{"compound": "Y-substituted AlN in the layered hexagonal phase, kept flat, with Y at 8.33% cation-site occupancy", "system": "-2% biaxial strain relative to the wurtzite phase's (0001) plane, one Al₄₄Y₄N₄₈ SQS cell", "method": "r2SCAN+rVV10", "average Bader charge of Al [e]": 2.52, "average Bader charge of Y [e]": 1.93, "average Bader charge of N [e]": -2.47}
{"compound": "antipolar orthorhombic (Pbca) HfO2 with Al on 6.25% of the cation sites and V on 6.25% of the cation sites", "system": "stress-free, one quasi-random Hf28Al2V2O64 cell", "method": "r2SCAN+rVV10", "average Bader charge of Al [e]": 2.60, "average Bader charge of Hf [e]": 2.73, "average Bader charge of V [e]": 2.34, "average Bader charge of O [e]": -1.35}
{"compound": "layered hexagonal AlN co-doped with 16.7 cat% Mg and 16.7 cat% Zr, held flat", "system": "0% biaxial strain relative to the wurtzite phase's (0001) plane, one Al₃₂Mg₈Zr₈N₄₈ SQS cell", "method": "r2SCAN+rVV10", "average Bader charge of Al [e]": 2.52, "average Bader charge of Mg [e]": 1.70, "average Bader charge of Zr [e]": 2.28, "average Bader charge of N [e]": -2.34}
{"compound": "layered hexagonal AlN co-doped with 16.7 cat% Mg and 16.7 cat% Hf, held flat", "system": "+2% biaxial strain relative to the wurtzite phase's (0001) plane, one Al₃₂Mg₈Hf₈N₄₈ SQS cell", "method": "r2SCAN+rVV10", "average Bader charge of Al [e]": 2.52, "average Bader charge of Mg [e]": 1.70, "average Bader charge of Hf [e]": 2.32, "average Bader charge of N [e]": -2.35}
{"compound": "rock salt Al0.75Sc0.25N with P on 4.17% of the anion sites", "system": "no applied stress, one SQS realization with cell contents Al₃₆Sc₁₂P₂N₄₆", "method": "r2SCAN+rVV10", "average Bader charge of Al [e]": 2.52, "average Bader charge of Sc [e]": 1.90, "average Bader charge of N [e]": -2.36, "average Bader charge of P [e]": -2.38}
{"compound": "layered hexagonal (held flat) Al0.67Sc0.33N with Zn on 4.17% of the cation sites and O on 4.17% of the anion sites", "system": "stress-free, one quasi-random Al30Sc16Zn2N46O2 cell", "method": "r2SCAN+rVV10", "average Bader charge of Al [e]": 2.51, "average Bader charge of Sc [e]": 1.89, "average Bader charge of Zn [e]": 1.14, "average Bader charge of N [e]": -2.28, "average Bader charge of O [e]": -1.46}